Task: estimate the DFT (LDA) result for a freestanding sheet of ordered In0.5Ga0.5Se [P6_3mc] (2 layers) (remark: doubtful).
Answer: VBM depth below vacuum 5.43 eV

Task: estimate the r²SCAN+D3(BJ) result for WMoO4 [Cm].
Answer: V/N 11.3 Å³ per atom